Calculated properties

- tetragonal RbKZrCl₆ (space group I4̄): r²SCAN G_Hill 4.99 GPa, Hill-averaged Young's modulus 13.23 GPa, C11 22.79 GPa, C12 5.91 GPa, C13 9.37 GPa
- tetragonal K₂GeI₆ (space group I4/m): r²SCAN computed lowest direct band-gap energy E_dir 0.549 eV